isolated neutral Sc–Mo diatomic system, lowest state found, V(r)/(Z_1Z_2e²/4πε_0r) | scalar-relativistic r2SCAN (remark: not checked against measurements) | screening function (0.6 Å apart) 0.0414 | screening function (0.7 Å apart) 0.0287 | screening function (0.8 Å apart) 0.0192 | screening function (0.9 Å apart) 0.0128 | screening function (1 Å apart) 0.00874 | screening function (1.1 Å apart) 0.00594
isolated neutral K–Pb diatomic system, lowest state found, V(r)/(Z_1Z_2e²/4πε_0r) | scalar-relativistic r2SCAN (remark: not checked against measurements; lacks spin-orbit coupling, which matters here) | screening function (1.6 Å apart) 0.00150 | screening function (1.8 Å apart) 0.000836 | screening function (2 Å apart) 0.000459 | screening function (2.2 Å apart) 0.000226 | screening function (2.4 Å apart) 5.34e-05 | screening function (2.6 Å apart) -6.06e-05
isolated neutral P–Pb diatomic system, lowest state found, V(r)/(Z_1Z_2e²/4πε_0r) | scalar-relativistic r2SCAN (remark: not checked against measurements) | screening function (0.7 Å apart) 0.0243 | screening function (0.8 Å apart) 0.0169 | screening function (0.9 Å apart) 0.0118
isolated neutral Ar–Mo diatomic system, lowest state found, V(r)/(Z_1Z_2e²/4πε_0r) | scalar-relativistic r2SCAN (remark: not checked against measurements) | screening function (1.2 Å apart) 0.00615 | screening function (1.3 Å apart) 0.00454 | screening function (1.4 Å apart) 0.00335 | screening function (1.5 Å apart) 0.00247 | screening function (1.6 Å apart) 0.00183 | screening function (1.8 Å apart) 0.00102
isolated neutral Rb–Ba diatomic system, lowest state found, V(r)/(Z_1Z_2e²/4πε_0r) | scalar-relativistic r2SCAN (remark: not checked against measurements) | screening function (0.35 Å apart) 0.0945 | screening function (0.4 Å apart) 0.0739 | screening function (0.45 Å apart) 0.0593 | screening function (0.5 Å apart) 0.0487 | screening function (0.6 Å apart) 0.0341 | screening function (0.7 Å apart) 0.0236
isolated neutral Ne–Pb diatomic system, lowest state found, V(r)/(Z_1Z_2e²/4πε_0r) | scalar-relativistic r2SCAN (remark: not checked against measurements) | screening function (0.25 Å apart) 0.167 | screening function (0.3 Å apart) 0.129 | screening function (0.35 Å apart) 0.102 | screening function (0.4 Å apart) 0.0818 | screening function (0.45 Å apart) 0.0663 | screening function (0.5 Å apart) 0.0539
an isolated pair of neutral Ge and Cs atoms, lowest electronic state found, the interaction energy over the bare nuclei's repulsion | scalar-relativistic r2SCAN (remark: not checked against measurements) | screening function (1.3 Å apart) 0.00328 | screening function (1.4 Å apart) 0.00244 | screening function (1.5 Å apart) 0.00181 | screening function (1.6 Å apart) 0.00133 | screening function (1.8 Å apart) 0.000692 | screening function (2 Å apart) 0.000337
an isolated pair of neutral Na and Cu atoms, lowest electronic state found, the interaction energy over the bare nuclei's repulsion | scalar-relativistic r2SCAN (remark: not checked against measurements) | screening function (0.15 Å apart) 0.350 | screening function (0.2 Å apart) 0.267 | screening function (0.25 Å apart) 0.212 | screening function (0.3 Å apart) 0.168 | screening function (0.35 Å apart) 0.132 | screening function (0.4 Å apart) 0.104
an isolated pair of neutral Mg and Sb atoms, lowest electronic state found, the interaction energy over the bare nuclei's repulsion | scalar-relativistic r2SCAN (remark: not checked against measurements) | screening function (0.2 Å apart) 0.247 | screening function (0.25 Å apart) 0.190 | screening function (0.3 Å apart) 0.151 | screening function (0.35 Å apart) 0.123 | screening function (0.45 Å apart) 0.0810 | screening function (0.5 Å apart) 0.0663
isolated neutral Ca–Tl diatomic system, lowest state found, V(r)/(Z_1Z_2e²/4πε_0r) | scalar-relativistic r2SCAN (remark: not checked against measurements; lacks spin-orbit coupling, which matters here) | screening function (1.6 Å apart) 0.00132 | screening function (1.8 Å apart) 0.000720 | screening function (2 Å apart) 0.000369 | screening function (2.2 Å apart) 0.000159 | screening function (2.4 Å apart) 3.81e-05 | screening function (2.6 Å apart) -2.52e-05
isolated neutral O–Mg diatomic system, lowest state found, V(r)/(Z_1Z_2e²/4πε_0r) | scalar-relativistic r2SCAN (remark: not checked against measurements) | screening function (0.07 Å apart) 0.628 | screening function (0.1 Å apart) 0.532 | screening function (0.125 Å apart) 0.466 | screening function (0.15 Å apart) 0.413 | screening function (0.2 Å apart) 0.333 | screening function (0.25 Å apart) 0.273
isolated neutral He–Fe diatomic system, lowest state found, V(r)/(Z_1Z_2e²/4πε_0r) | scalar-relativistic r2SCAN (remark: not checked against measurements) | screening function (0.25 Å apart) 0.252 | screening function (0.3 Å apart) 0.197 | screening function (0.35 Å apart) 0.155 | screening function (0.4 Å apart) 0.123 | screening function (0.45 Å apart) 0.0990 | screening function (0.5 Å apart) 0.0808
an isolated pair of neutral Mg and Ba atoms, lowest electronic state found, the interaction energy over the bare nuclei's repulsion | scalar-relativistic r2SCAN (remark: not checked against measurements) | screening function (0.2 Å apart) 0.238 | screening function (0.25 Å apart) 0.184 | screening function (0.3 Å apart) 0.147 | screening function (0.35 Å apart) 0.118 | screening function (0.4 Å apart) 0.0952 | screening function (0.45 Å apart) 0.0775
isolated neutral Mo–Bi diatomic system, lowest state found, V(r)/(Z_1Z_2e²/4πε_0r) | scalar-relativistic r2SCAN (remark: not checked against measurements; lacks spin-orbit coupling, which matters here) | screening function (2 Å apart) 0.000132 | screening function (2.2 Å apart) -3.57e-06 | screening function (2.4 Å apart) -6.51e-05
an isolated pair of neutral Co and Bi atoms, lowest electronic state found, the interaction energy over the bare nuclei's repulsion | scalar-relativistic r2SCAN (remark: not checked against measurements; r2SCAN's free Co atom has a configuration that isn't the lowest in CCSD(T); lacks spin-orbit coupling, which matters here) | screening function (1.6 Å apart) 0.000628 | screening function (1.8 Å apart) 0.000205 | screening function (2 Å apart) -2.14e-06 | screening function (2.2 Å apart) -9.71e-05
isolated neutral Sc–Ir diatomic system, lowest state found, V(r)/(Z_1Z_2e²/4πε_0r) | scalar-relativistic r2SCAN (remark: not checked against measurements) | screening function (0.7 Å apart) 0.0201 | screening function (0.8 Å apart) 0.0132 | screening function (0.9 Å apart) 0.00866
isolated neutral Tc–Pt diatomic system, lowest state found, V(r)/(Z_1Z_2e²/4πε_0r) | scalar-relativistic r2SCAN (remark: not checked against measurements; r2SCAN's free Tc atom has a configuration that isn't the lowest in CCSD(T); lacks spin-orbit coupling, which matters here) | screening function (1.8 Å apart) 2.31e-05 | screening function (2 Å apart) -0.000130 | screening function (2.2 Å apart) -0.000191
isolated neutral S–Sr diatomic system, lowest state found, V(r)/(Z_1Z_2e²/4πε_0r) | scalar-relativistic r2SCAN (remark: not checked against measurements) | screening function (1.8 Å apart) 0.000409 | screening function (2 Å apart) -0.000428 | screening function (2.2 Å apart) -0.000893
isolated neutral Be–Se diatomic system, lowest state found, V(r)/(Z_1Z_2e²/4πε_0r) | scalar-relativistic r2SCAN (remark: not checked against measurements) | screening function (0.1 Å apart) 0.485 | screening function (0.125 Å apart) 0.420 | screening function (0.15 Å apart) 0.365 | screening function (0.2 Å apart) 0.277 | screening function (0.25 Å apart) 0.216 | screening function (0.3 Å apart) 0.175
isolated neutral Kr–Re diatomic system, lowest state found, V(r)/(Z_1Z_2e²/4πε_0r) | scalar-relativistic r2SCAN (remark: not checked against measurements; lacks spin-orbit coupling, which matters here) | screening function (1.8 Å apart) 0.000409 | screening function (2 Å apart) 0.000229 | screening function (2.2 Å apart) 0.000127 | screening function (2.4 Å apart) 7.46e-05 | screening function (2.6 Å apart) 4.58e-05 | screening function (2.8 Å apart) 2.88e-05
isolated neutral C–Re diatomic system, lowest state found, V(r)/(Z_1Z_2e²/4πε_0r) | scalar-relativistic r2SCAN (remark: not checked against measurements; lacks spin-orbit coupling, which matters here) | screening function (1.4 Å apart) -0.000611 | screening function (1.5 Å apart) -0.00115
isolated neutral Be–Mo diatomic system, lowest state found, V(r)/(Z_1Z_2e²/4πε_0r) | scalar-relativistic r2SCAN (remark: not checked against measurements) | screening function (0.1 Å apart) 0.472 | screening function (0.125 Å apart) 0.406 | screening function (0.15 Å apart) 0.352 | screening function (0.2 Å apart) 0.274 | screening function (0.25 Å apart) 0.223 | screening function (0.3 Å apart) 0.182
an isolated pair of neutral He and Cs atoms, lowest electronic state found, the interaction energy over the bare nuclei's repulsion | scalar-relativistic r2SCAN (remark: not checked against measurements) | screening function (0.1 Å apart) 0.464 | screening function (0.125 Å apart) 0.402 | screening function (0.15 Å apart) 0.354 | screening function (0.2 Å apart) 0.282 | screening function (0.25 Å apart) 0.225 | screening function (0.3 Å apart) 0.181
isolated neutral Y–Ta diatomic system, lowest state found, V(r)/(Z_1Z_2e²/4πε_0r) | scalar-relativistic r2SCAN (remark: not checked against measurements; lacks spin-orbit coupling, which matters here) | screening function (1.8 Å apart) 0.000129 | screening function (2 Å apart) -3.27e-05 | screening function (2.2 Å apart) -0.000103